r²SCAN run on Al1 Ti1 [P-6m2] finished: volume = 16.6 Å^3/atom
r²SCAN run on Co7 Ge6 Hf4 [Im-3m], -1.2% biaxial strain in the (110) plane (remark: doubtful: the average over energy may be far from the value at the Fermi level itself, and can even change the other way) finished: density of electronic states g(E) within roughly 0.4 eV on either side of the Fermi level = 0.383 states/eV per atom